We ran DFT (r2SCAN) on an In atom (bonded to 5 O at 2.05 to 2.22 Å) in low-density amorphous structure of InGaZnO4 at 5.24 grams per cubic centimetre (defect-free, melt-quenched sample 6) (remark: such values missed their lab check, which had only other elements; a learned potential made the glass) and found that its quadrupole coupling C_Q of ¹¹⁵In is 155 MHz and its field-gradient asymmetry η is 0.26.